Computed values

At the r2SCAN meta-GGA level, orthorhombic Hf2Mo (space group Cmcm, No. 63) (+1% strain applied along the [010] axis) shows a first-shell Mo bond distance (max.) of 2.979 Å.